Computed values

Re2Al [I4/mmm] (on the lattice of Au2Al) was studied in PBEsol, where its density of states within about 0.2 eV of the Fermi energy equals 0.606 states/eV per atom, its Fermi velocity averaged over the Fermi surface equals 4.798 10⁵ m/s, its direction-averaged Drude plasma frequency equals 4.981 eV, its ab-plane unscreened plasma frequency equals 4.656 eV, its unscreened plasma frequency along c equals 5.573 eV and its ρ × λ (directional average) equals 10.38 10⁻¹⁶ Ω m².
Within PBEsol, CsRbAu2O4 [Amm2] is found to have an electron effective mass of 1.69 mₑ.
Within TPSS, SnGe2O6 [C2] (-1% biaxial strain in the (010) plane) is found to have a computed direct gap Eg,dir of 2.746 eV.
Within r2SCAN, half-Heusler TiPtGe [F-43m] (+1% biaxial (111) strain at constant perpendicular cell length) (remark: without LO-TO splitting) is found to have a maximum zone-center phonon frequency (no LO-TO splitting) of 241 cm-1.
ZrNb2 [I4/mmm] was studied in PBEsol, where its density equals 8.096 g/cm^3, its avg. NN distance rNN equals 2.833 Å, its lattice parameter a equals 3.336 Å, its c-axis length equals 10.21 Å and its ⟨d⟩ from the Nb site to its 13 NNs equals 3.046 Å.
GeBiSbTe4 [P2/m] (+3% biaxial strain in the (100) plane, other dimensions held) was studied in PBE, where its avg. NN distance rNN equals 2.995 Å, its shortest center-to-vertex distance in the Te coordination polyhedron equals 2.940 Å and its longest Te–X distance (X = first-shell neighbor) equals 3.519 Å.
Within r2SCAN, Sr2TiRuO6 [P4/mmm] is found to have a density of states within about 0.2 eV of the Fermi energy of 0.362 states/eV per atom.
Within LDA, ZnSiO3 [C2/m] is found to have a GH of 59.47 GPa, a Young's modulus (Voigt–Reuss–Hill average) of 161.8 GPa, a Poisson's ratio (Voigt–Reuss–Hill average) of 0.360, a polycrystalline longitudinal sound velocity of 7.286 km/s and a shear sound speed (polycrystalline) of 3.408 km/s.
BiVC2 [P6_3mc] was studied in PBE+D3(BJ) (remark: without LO-TO splitting), where its maximum zone-center phonon frequency (no LO-TO splitting) equals 725 cm-1.
Ti2Se3Te [P3m1] was studied in PBE+D3(BJ), where its mean atomic volume equals 22.2 A^3/atom.
Pt3Cd3In2 [Pmm2] was studied in PBE, where its density of states within about 0.2 eV of the Fermi energy equals 0.327 states/eV per atom.
ZrSiN2O [Cc] was studied in PBE (remark: doubtful), where its directional harmonic mean hole mass ⟨1/mh*⟩⁻¹ equals 1.960 mₑ.